{"compound": "Ni7Pt", "space_group": "#225", "method": "r2SCAN meta-GGA", "averaged Ni self-IFC [N/m]": 149, "averaged Pt self-IFC [N/m]": 268}